Formula, Case, Method, Remark, Minimum log10 ratio of the uptake rate on W(110) to that on SiO2 at 250 °C, Upper limit of log10 of the uptake rate on W(110) over that on SiO2 at 250 °C
clean W(110) vs. amorphous SiO2 with 4.1 OH/nm², "initial uptake of methoxo(methyl)bis(methylcyclopentadienyl)hafnium after the inhibitor (dimethylamino)trimethylsilane (100 Pa; a layer with a one-molecule gap in each cell wherever it stays), 10 Pa precursor partial pressure", transition-state theory on rev-vdW-DF2//r2SCAN+rVV10 (no better than guessing on published processes), "this method missed its lab check on sticking probabilities; first steps on ideal surfaces, not a film's selectivity; one patch of a glass that a learned potential made; the limits are for a further step that takes 1 s or no time; the reference surface relaxed to a lower form; the slab has a lower form; this approach missed its lab check on selectivity; uptake on SiO2 may be too high; uptake on W(110) is rough", 4.8, 8.6